Simulation summary

## orthorhombic O3 Sr1 Tc1 (space group Imma), V(Sr)[0] center, 30-atom cell, from the pure elements
OFR2 results
remark: doubtful: it includes the strain energy of another functional's geometry
formation energy: 4.22 eV

## trigonal Al1 As6 In5 (space group P31m), (10-10) surface plane, 12.7 Å film
DFT (LDA) results
theoretical smallest direct gap: 0.729 eV

## Mg3HfZr12 (space group P4/mmm), neutral Hf interstitial, 32-atom cell, from the pure elements
r2SCAN+rVV10 results
remark: doubtful: it includes the strain energy of another functional's geometry
formation energy: 3.97 eV

## tetragonal Ba2 Pd1 Rh3 Sb4 (space group P-4m2), V(Sb)[0] center (site 3 of 3), 30-atom cell
rMS-RPBEl results
density of states within about 0.4 eV of the Fermi level: 0.566 states/eV per atom